{"compound": "beta-Ga₂O₃", "space_group": "#12", "system": "Ga-site Al complexed with Ga-site Ca, charge +1, spin 1, on the Ga site with 6 O at a mean 2.00 Å and the Ga site with 6 O at a mean 2.00 Å, about C1 symmetry, nucleus: O with 1 Ga at 1.92 Å, 1 Al at 1.96 Å and 1 Ca at 2.31 Å, 3.71 Å from the atom with the most spin", "method": "HSE", "¹⁷O Fermi contact term [MHz]": -25.6, "anisotropic ¹⁷O hyperfine coupling constant b (A∥ = a + 2b) [MHz]": -62.1, "nuclear quadrupole coupling constant of ¹⁷O [MHz]": -13.8, "η": 0.57, "net unpaired spin inside the atomic Voronoi polyhedron [electrons]": 0.831, "Ns↑ − Ns↓ in the atom's PAW sphere [electrons]": 0.013}
{"compound": "alpha-Al₂O₃", "system": "Al-site Au, charge 0, spin 1, about C3 symmetry, nucleus: O with 3 Al at 1.82 to 1.95 Å and 1 Au at 2.06 Å, 2.06 Å from the atom with the most spin, mean of 3 alike", "method": "PBEsol on HSE06 geometries", "¹⁷O Fermi contact term [MHz]": -28.6, "anisotropic ¹⁷O hyperfine coupling constant b (A∥ = a + 2b) [MHz]": -13.8, "nuclear quadrupole coupling constant of ¹⁷O [MHz]": -3.69, "net unpaired spin inside the atomic Voronoi polyhedron [electrons]": 0.160}
{"compound": "hexagonal La₂O₃", "space_group": "#164", "system": "La-site Ni, charge +1, spin 2, about Cs symmetry, nucleus: O with 1 Ni at 1.86 Å and 3 La at 2.52 to 2.67 Å, 1.86 Å from the atom with the most spin, mean of 2 alike", "method": "r2SCAN on HSE06 geometries", "remark": "a lower, rearranged state exists; in a test radical the isotropic part was over 25% off the all-electron value", "¹⁷O Fermi contact term [MHz]": -17.0, "anisotropic ¹⁷O hyperfine coupling constant b (A∥ = a + 2b) [MHz]": 4.12}
{"compound": "monoclinic ZrO₂", "space_group": "#14", "system": "Zr-site Pt, charge -3, spin 1/2, about C1 symmetry, nucleus: O with 2 Zr at 1.97 to 2.06 Å and 1 Pt at 2.21 Å, 2.21 Å from the atom with the most spin", "method": "DD-PBE0 on HSE06 geometries", "remark": "this charge is never the stable one", "¹⁷O Fermi contact term [MHz]": -89.9, "anisotropic ¹⁷O hyperfine coupling constant b (A∥ = a + 2b) [MHz]": -10.6, "nuclear quadrupole coupling constant of ¹⁷O [MHz]": -2.15, "net unpaired spin inside the atomic Voronoi polyhedron [electrons]": 0.082}
{"compound": "monoclinic HfO₂", "system": "Hf-site In complexed with Hf-site Nb, charge -1, spin 1/2, about C1 symmetry, nucleus: O with 3 Hf at 2.15 to 2.26 Å and 1 Nb at 2.16 Å, 2.16 Å from the atom with the most spin", "method": "r2SCAN on HSE06 geometries", "remark": "in a test radical the isotropic part was over 25% off the all-electron value", "¹⁷O Fermi contact term [MHz]": -2.15, "anisotropic ¹⁷O hyperfine coupling constant b (A∥ = a + 2b) [MHz]": -4.12}
{"compound": "alpha-quartz GeO2", "space_group": "P3121", "system": "N on O's site next to N on O's site, charge +1, spin 1/2, about C1 symmetry, nucleus: O with 2 Ge at 1.73 to 1.75 Å, 2.72 Å from the atom with the most spin", "method": "r2SCAN on HSE06 geometries", "remark": "in a test radical the isotropic part was over 25% off the all-electron value", "¹⁷O Fermi contact term [MHz]": -22.6, "anisotropic ¹⁷O hyperfine coupling constant b (A∥ = a + 2b) [MHz]": -2.18}
{"compound": "HfSiO₄", "space_group": "#141", "system": "Hf-site Ge, charge +1, spin 1/2, about C1 symmetry, nucleus: O with 1 Si at 1.61 Å and 2 Hf at 2.11 to 2.24 Å, 2.61 Å from the atom with the most spin", "method": "DD-PBE0 on HSE06 geometries", "¹⁷O Fermi contact term [MHz]": -2.72, "anisotropic ¹⁷O hyperfine coupling constant b (A∥ = a + 2b) [MHz]": -7.49, "nuclear quadrupole coupling constant of ¹⁷O [MHz]": -2.34, "net unpaired spin inside the atomic Voronoi polyhedron [electrons]": 0.040}